Computed values

Q: What does DFT-r2SCAN give for V4CrRu [P3m1]?
A: The magnetic moment is 0.00 μ_B/atom.

Task: estimate the DFT-r2SCAN result for the monoclinic Fe₅Co₄Ge (110) surface [C2/m, no. 12].
Answer: surface energy per unit area 2.55 J m-2

Task: estimate the an optimally tuned hybrid with spin-orbit coupling result for tetragonal hafnium orthosilicate (HfSiO₄) [I4₁/amd, no. 141].
Answer: theoretical bandgap 8.51 eV
As measured, HfSiO4 (amorphous) has a band gap of 6.0 eV.

Q: What does DFT-HSE06 give for chalcopyrite MgSnAs₂?
A: The magnetic moment is 0.00 μ_B/atom.

Task: estimate the DFT-r2SCAN result for tetragonal LaIr₄Ge₆ [I4̄2m, no. 121].
Answer: V/N 18.2 A^3/atom

Task: estimate the DFT-r2SCAN result for Ir3Zn [R-3m].
Answer: magnetic moment 0.00 μ_B/atom

Task: estimate the DFT-r2SCAN result for In2O3 [Pbcn].
Answer: elongation of the equilibrium crystal shape 1.02, flatness of the Wulff polyhedron 1.08, area fraction of the dominant facet family in the Wulff shape 25 %, weighted surface energy of the Wulff shape 1.42 J m-2, formation energy E_f of 5 nm NPs -1.676 eV per atom and equilibrium morphology sphericity 0.96

Task: estimate the DFT-r2SCAN result for rhombohedral FeCo₄Ga₅ [R3̄m, no. 166].
Answer: ΔH_f -0.13 eV per atom

Task: estimate the the study of a defect (r2SCAN, against HSE06's band edges) result for Fe on Bi's site in α-Bi2O3 [P21/c].
Answer: defect formation energy for a midgap Fermi level, minimized over the allowed atomic chemical potentials 1.17 eV

Q: What does DFT-r2SCAN give for orthorhombic BaCaGe [Pnma, no. 62]?
A: The K_0 is 32 GPa.

Task: estimate the r2SCAN, without spin-orbit coupling, averaged at 300 K, over all directions result for AgCuAl2Te4 [I-4].
Answer: direction-averaged hole mass 0.66 m₀

Q: What does PBE0 give for cubic ordered Ba₀.₂₅Sr₀.₇₅O [Pm3̄m, no. 221]?
A: The magnetic moment is 0.00 μ_B/atom.